First-principles data

F on C's site next to Sc on Si's site in 4H-SiC [P63mc] (4H polytype, charge +1, spin 1/2, on the hexagonal site of C and the quasi-cubic site of Si, about Cs symmetry, nucleus: F with 2 Si at 1.88 to 1.89 Å and 1 Sc at 2.12 Å, part of the defect, 2.66 Å from the atom with the most spin) was studied in PBEsol on HSE06 geometries (remark: in a test radical the isotropic part was over 25% off the all-electron value), where its ¹⁹F isotropic hyperfine interaction A_iso equals 838 MHz and its axial component b of the fluorine-19 hyperfine interaction (A∥ = a_iso + 2b) equals 76.4 MHz.